Simulation summary

Li₃Al₃Se₄S₂ in Pna2₁, pair: S Se by a learned potential → lowest two-atom swap energy from a machine-learned potential (MLIP-relaxed cells, no DFT relaxation) 0.00 eV, ΔE of the lowest-energy other atomic arrangement vs. the reference crystal by machine-learning force field (minimal cells, or any cell if clearly more stable than the reference, MLFF-relaxed and not DFT-relaxed) -1 meV per atom
MgAuIn in F-43m, pair: In Mg by a learned potential → lowest two-atom swap energy from a machine-learned potential (MLIP-relaxed cells, no DFT relaxation) 0.36 eV, ΔE of the lowest-energy other atomic arrangement vs. the reference crystal by machine-learning force field (minimal cells, or any cell if clearly more stable than the reference, MLFF-relaxed and not DFT-relaxed) 30 meV per atom
Mn₃SiO₈ in P2, pair: Mn Si by a learned potential → lowest two-atom swap energy from a machine-learned potential (MLIP-relaxed cells, no DFT relaxation) -0.08 eV, ΔE of the lowest-energy other atomic arrangement vs. the reference crystal by machine-learning force field (minimal cells, or any cell if clearly more stable than the reference, MLFF-relaxed and not DFT-relaxed) -6 meV per atom